DFT results

| Compound | Space group | Functional | Directionally averaged hole effective mass (harmonic mean) [mₑ] |
|---|---|---|---|
| Al4PAs3 | P3m1 | BEEF-vdW | 0.319 |